Computed values

| Formula | Space group | Theory | Remark | Enthalpy of mixing ΔH_mix from the Cm end members Ga2AlN3 and Ga2ScN3 [meV/atom] |
|---|---|---|---|---|
| AlGa4N6Sc | Cm | AM05 | doubtful: it includes the strain energy of another functional's geometry | 8.092 |